We ran PBEsol+DMFT at 600 K, paramagnetic on BiCo2O6 (bismuth cobalt oxide) (space group P-31m) (double counting: following, bands: pbesol, kelvin: 600) and found that its paramagnet's gap by DMFT is 0.0 eV, its mass enhancement by DMFT is 1.69, its electronic heat capacity coefficient γ by DMFT, per formula unit is 47.5 mJ/(mol K²), its paramagnet's largest lasting local moment along one axis by DMFT is 0.49 μB and its largest instantaneous local moment along one axis by DMFT is 1.46 μB.

We ran r2SCAN+U on NiScRhO5 (nickel scandium rhodium oxide) (space group P2_1/c) and found that its energy of formation is -1.8 eV/atom.